Task: estimate the r²SCAN+rVV10 result for the hcp Ru(0001) / one sheet of 2H-TaS2 / hcp Ru(0001) junction (stacking order bottom→top, 13:9:13 surface-cell matching, strains up to 1.3%, each layer's close-packed direction rotated by 14°, then 14°, relative to the one beneath, sheet aligned by its zigzag rows) (remark: the same calculation in r2SCAN missed its lab check; an idealized interface).
Answer: work of adhesion (between the 2H-TaS2 and the upper Ru) 2.16 J/m²

Q: What does DFT (r2SCAN) give for the FCC Cu (111) / I4/mmm Pt₂Si (112) heterostructure (listed bottom to top, common cell with 16:4 surface unit cells, peak strain 2.4%, successive crystals' close-packed directions rotated 10°) (remark: this method missed its lab check; an idealized interface)?
A: The W_a for Pt₂Si over Cu is 2.50 J m⁻².

Task: estimate the RPBE result for the fcc Cu(111) / AlNi-terminated Cmmm Ni5Al3(001) junction (bottom-up layer order, 14:3 surface-cell ratio, up to 2.5% applied strain, close-packed rows parallel) (remark: the same calculation in r2SCAN missed its lab check; an idealized interface).
Answer: W_a for Ni₅Al₃ over Cu 2.31 J m⁻²

Task: estimate the DFT-PBEsol result for the L12 Al3Sc(111) / MnP-type NiSi(010) junction (listed from the bottom up, strained by up to 1.9%, each crystal's close-packed rows turned from the last one's by 14°) (remark: the same calculation in r2SCAN missed its lab check; an idealized interface).
Answer: NiSi-on-Al₃Sc work of adhesion 2.88 J m⁻²

Task: estimate the r²SCAN+rVV10 result for the coincidence interface of Rh(111) with N-terminated wurtzite AlN(000-1) (commensurate 4:3 interface supercell, rotated 30°, AlN strained -0.1%/-0.1%) (remark: the same calculation in r2SCAN missed its lab check; an idealized interface).
Answer: work of adhesion, W_ad 3.76 J m⁻²

Task: estimate the DFT (r2SCAN) result for the coincidence interface of Cu(111) with Mo(110) (near-coincidence match 10:8, rotated through 5.3°, Mo layer strained in plane by 0.3% and -1.7%) (remark: this method missed its lab check; an idealized interface).
Answer: work of adhesion, W_ad 3.59 J m⁻²

Task: estimate the RPBE result for the MoSi₂–TiN–MoSi₂ sandwich (electrodes: C11b (110), interlayer: Ti-terminated NaCl-structure (111), 7 atomic planes) (lowest layer named first, shared in-plane supercell holding 3:7:3 surface cells, peak strain 0.8%, angle between close-packed rows across the lower interface 19°, across the upper 19°) (remark: the same calculation in r2SCAN missed its lab check; an idealized interface).
Answer: W_a, TiN/overlying MoSi₂ interface 3.83 J m⁻²

Q: What does DFT-PBEsol give for the fcc-Ir(111)/B20-CoSi(001) interface (listed bottom to top, common cell with 15:5 surface unit cells, peak strain 1%, successive crystals' close-packed directions rotated 3°) (remark: the same calculation in r2SCAN missed its lab check; an idealized interface)?
A: The W_a for CoSi over Ir is 3.87 J m⁻².

Q: What does rev-vdW-DF2 give for the coincidence interface of Cu(111) with two sheets of 2H-MoS2 (matched at 19:12 surface cells, rotated by 6.6°, MoS2 strained by -0.2% and -0.2%) (remark: the same calculation in r2SCAN missed its lab check; an idealized interface)?
A: The work of adhesion, W_ad is 0.84 J m⁻².

Task: estimate the r²SCAN+rVV10 result for the coincidence interface of Rh(111) with bcc Ta(110) (near-coincidence match 6:5, rotated through 19.5°, Ta layer strained in plane by -0.4% and -2.4%) (remark: the same calculation in r2SCAN missed its lab check; an idealized interface).
Answer: work of adhesion, W_ad 6.09 J m⁻²

Q: What does DFT-PBEsol give for the bcc Mo(110)/hcp Ti(0001) (7 ML)/bcc Mo(110) junction (bottom → top, 15:14:15 surface cells, ε_max = 0.9%, close-packed rows ∥) (remark: the same calculation in r2SCAN missed its lab check; an idealized interface)?
A: The work of adhesion W_ad at the Ti/upper Mo interface is 5.14 J m⁻².

Q: What does DFT (r2SCAN) give for the hcp Ru(0001) / 7 atomic planes of Ta-terminated rock-salt TaN(111) / fcc Cu(111) junction (listed from the bottom up, matched at 12:9:13 surface cells, strained by up to 1.4%, each crystal's close-packed rows turned from the last one's by 30° then 14°) (remark: this method missed its lab check; an idealized interface; a lower structure may exist)?
A: The work of adhesion W_ad between the bottom Ru layer and the TaN is 5.79 J m⁻² and the W_ad between the TaN and the upper Cu is 4.02 J m⁻².

Q: What does DFT-PBEsol give for the fcc Rh(111) / 7 atomic planes of hcp Ru(0001) / fcc Rh(111) junction (listed from the bottom up, strained by up to 0.4%, close-packed rows parallel, the two leads twinned) (remark: the same calculation in r2SCAN missed its lab check; an idealized interface)?
A: The work of adhesion W_ad at the Ru/upper Rh interface is 5.49 J m⁻².

Q: What does DFT (r2SCAN) give for the Mo2N (fcc metal with ordered N in half of its octahedral holes)(001) / fcc Ir(111) junction (listed bottom to top, common cell with 6:17 surface unit cells, peak strain 1.6%, successive crystals' close-packed directions rotated 4°) (remark: this method missed its lab check; an idealized interface; it has moments that may be an artifact; a lower structure may exist)?
A: The adhesion work W_a of Ir on underlying Mo₂N is 3.73 J m⁻².

Q: What does DFT (r2SCAN) give for the junction with 4 monolayers of bcc Mo(110) between two fcc Ir(111) electrodes (stacking sequence from the bottom, 15:14:15 surface-cell match, coherency strain at most 1.4%, relative azimuthal rotation of close-packed rows between neighbours 11° then 11°, untwinned leads of identical orientation) (remark: this method missed its lab check; an idealized interface)?
A: The work of adhesion W_ad at the Mo/upper Ir interface is 5.16 J m⁻².

Q: What does RPBE give for the structure consisting of two bcc Mo(110) leads separated by 4 monolayers of bcc Nb(110) (stacking listed from the bottom, up to 3.1% strain, close-packed rows aligned) (remark: the same calculation in r2SCAN missed its lab check; an idealized interface)?
A: The work of adhesion W_ad at the Nb/upper Mo interface is 4.85 J m⁻².

Q: What does RPBE give for the coincidence interface of NiAl(110) with Al-terminated α-Al2O3(0001) (commensurate 8:5 interface supercell, rotated 0°, Al₂O₃ strained -1.8%/-3.7%) (remark: the same calculation in r2SCAN missed its lab check; an idealized interface; the partner is strained, as a thick film wouldn't be; a lower structure may exist; the conductor's atoms have changed the termination)?
A: The work of adhesion, W_ad is 1.35 J m⁻².

Q: What does DFT (r2SCAN) give for the D513 Ni2Al3(11-20) / 7 atomic planes of N-terminated rock-salt TiN(111) / D513 Ni2Al3(11-20) junction (lowest layer named first, shared in-plane supercell holding 3:14:3 surface cells, peak strain 4.1%, angle between close-packed rows across the lower interface 17°, across the upper 17°) (remark: this method missed its lab check; an idealized interface; it has moments that may be an artifact; a lower structure may exist)?
A: The W_a, TiN/overlying Ni₂Al₃ interface is 3.47 J m⁻².

Task: estimate the DFT-PBEsol result for the bcc Mo(110) / bcc W(110) junction (the lowest in energy of 3 small samples, listed from the bottom up, strained by up to 0.3%, close-packed rows parallel, with about 50% of the atoms exchanged at random between the two interfacial planes) (remark: the same calculation in r2SCAN missed its lab check; the mixing is imposed, and needn't be stable).
Answer: work of adhesion of tungsten on molybdenum, including the energy of demixing 6.75 J m⁻²

Task: estimate the RPBE result for the bcc Mo(110) / MnP-type NiSi(010) junction (listed bottom to top, common cell with 12:3 surface unit cells, peak strain 1%, successive crystals' close-packed directions rotated 22°) (remark: the same calculation in r2SCAN missed its lab check; an idealized interface).
Answer: W_a for NiSi over Mo 3.33 J m⁻²

Task: estimate the DFT-PBEsol result for the bcc Mo(110)/hcp Ru(0001) (4 ML)/bcc Mo(110) junction (lowest layer named first, shared in-plane supercell holding 14:15:14 surface cells, peak strain 1.8%, angle between close-packed rows across the lower interface 11°, across the upper 11°) (remark: the same calculation in r2SCAN missed its lab check; an idealized interface).
Answer: work of adhesion W_ad at the Ru/upper Mo interface 5.24 J m⁻²

Task: estimate the RPBE result for the interface between hcp Ti(0001) and fcc Ir(111) (listed bottom to top, common cell with 13:16 surface unit cells, peak strain 1.4%, successive crystals' close-packed directions rotated 14°) (remark: the same calculation in r2SCAN missed its lab check; an idealized interface).
Answer: work of adhesion between the lower Ti and the upper Ir 4.86 J m⁻²

Q: What does r²SCAN+rVV10 give for the coincidence interface of tetragonal MoSi2(110) with bcc Ta(110) (near-coincidence match 3:7, rotated through 24.7°, Ta layer strained in plane by 1.4% and -3.1%) (remark: the same calculation in r2SCAN missed its lab check; an idealized interface)?
A: The work of adhesion, W_ad is 4.97 J m⁻².

Q: What does DFT (r2SCAN) give for the Ti-terminated C49 TiSi2(010) / 4 atomic planes of hcp Ru(0001) / Ti-terminated C49 TiSi2(010) junction (lowest layer named first, shared in-plane supercell holding 6:12:6 surface cells, peak strain 2.4%, angle between close-packed rows across the lower interface 13°, across the upper 13°) (remark: this method missed its lab check; an idealized interface)?
A: The work of adhesion (W_adh) of the upper TiSi₂ to the Ru interlayer is 3.94 J m⁻².

Task: estimate the RPBE result for the bcc Mo(110) / C40 NbSi2(0001) junction (listed from the bottom up, matched at 11:4 surface cells, strained by up to 2.4%, each crystal's close-packed rows turned from the last one's by 11°) (remark: the same calculation in r2SCAN missed its lab check; an idealized interface).
Answer: W_a for NbSi₂ over Mo 3.68 J m⁻²

Task: estimate the DFT-PBEsol result for the MnP-type NiSi(010) / 4 atomic planes of rock-salt TiN(001) / MnP-type NiSi(010) junction (lowest layer named first, shared in-plane supercell holding 5:16:5 surface cells, peak strain 3%, angle between close-packed rows across the lower interface 3°, across the upper 3°) (remark: the same calculation in r2SCAN missed its lab check; an idealized interface; a lower structure may exist).
Answer: work of adhesion (between the lower NiSi and the TiN) 1.44 J/m² and W_a, TiN/overlying NiSi interface 1.46 J m⁻²

Task: estimate the DFT-PBEsol result for the Si-terminated fluorite NiSi2(111) / 7 atomic planes of Ta-terminated rock-salt TaN(111) / Si-terminated fluorite NiSi2(111) junction (stacking sequence from the bottom, 3:4:3 surface-cell match, coherency strain at most 3%, relative azimuthal rotation of close-packed rows between neighbours 30° then 30°, untwinned leads of identical orientation) (remark: the same calculation in r2SCAN missed its lab check; an idealized interface).
Answer: W_a, TaN/overlying NiSi₂ interface 3.60 J m⁻²

Task: estimate the DFT-PBEsol result for the Ti-terminated rock-salt TiN(111) / fcc Rh(111) junction (listed from the bottom up, matched at 7:9 surface cells, strained by up to 0.9%, each crystal's close-packed rows turned from the last one's by 19°) (remark: the same calculation in r2SCAN missed its lab check; an idealized interface).
Answer: adhesion work W_a of Rh on underlying TiN 5.68 J m⁻²

Q: What does RPBE give for the bcc W(110)/hcp Ti(0001) (4 ML)/bcc W(110) junction (bottom → top, 15:14:15 surface cells, ε_max = 1.3%, close-packed rows ∥) (remark: the same calculation in r2SCAN missed its lab check; an idealized interface)?
A: The work of adhesion W_ad at the Ti/upper W interface is 4.53 J m⁻².

Task: estimate the DFT (r2SCAN) result for the B20 CoSi(001) / 7 atomic planes of N-terminated rock-salt TiN(111) / B20 CoSi(001) junction (lowest layer named first, shared in-plane supercell holding 5:12:5 surface cells, peak strain 2.4%, angle between close-packed rows across the lower interface 7°, across the upper 7°) (remark: this method missed its lab check; an idealized interface).
Answer: W_a, TiN/overlying CoSi interface 1.66 J m⁻²

Task: estimate the DFT (r2SCAN) result for the hcp Ru(0001) / Al3-terminated C15 Al2Ca(111) junction (bottom-up layer order, 4:1 surface-cell ratio, up to 2.2% applied strain, close-packed rows parallel) (remark: this method missed its lab check; an idealized interface).
Answer: W_a for Al₂Ca over Ru 4.44 J m⁻²

Task: estimate the DFT-PBEsol result for the Al-terminated θ-CuAl2(110) / MnP-type NiSi(010) junction (listed from the bottom up, matched at 4:3 surface cells, strained by up to 2.5%, each crystal's close-packed rows turned from the last one's by 13°) (remark: the same calculation in r2SCAN missed its lab check; an idealized interface).
Answer: NiSi-on-CuAl₂ work of adhesion 2.54 J m⁻²